formula  space group  functional  bulk modulus [GPa]
PtSe  Fm-3m  BEEF-vdW  116
SnGe₂N₄  Fd-3m  r2SCAN  221
CaCr2B6  Immm  r2SCAN  222
ScPdAu4  C2/m  PBEsol  164